DFT results

Within SevenNet-l3i5 (machine-learned potential), Pb2HgSe2Cl2 (C2/m) is found to have a lowest optical phonon at the zone centre (negative if imaginary) of 20.87 cm⁻¹.

Within PET-MAD-S 1.6+D3(BJ) (machine-learned potential), RbPbBi (P63mc) is found to have a volume of 41.2 Å³/atom.

Zr2Sn3S2Se8 (P3m1) was studied in r²SCAN+D3(BJ), where its volume equals 25.4 Å³/atom.

InYAl2N4 (P3m1) (under biaxial strain of +3% in the (0001) plane) was studied in AK13, where its calculated band gap equals 2.22 eV.